Simulation summary

r2SCAN ΔSCF on r2SCAN+rVV10 geometries predicts that a C atom (in a molecule with no bond to the surface; bonded to H, 2 C and Hf; one of 5 alike) of intact adsorbed HfCp(NMe2)3 on α-cristobalite SiO2(101) with 4.9 single silanols per nm² (coverage 0.61 per nm²) (remark: not checked against measurements) has a ΔEB(C 1s) vs. C bonded to H, 2 C and Hf in HfCp(NMe2)3(g) of 0.39 eV, an initial-state part of the C 1s shift (relative to C bonded to H, 2 C and Hf in gaseous HfCp(NMe2)3) of 1.07 eV and a final-state (screening) part of the C 1s shift (relative to C bonded to H, 2 C and Hf in gaseous HfCp(NMe2)3) of -0.68 eV.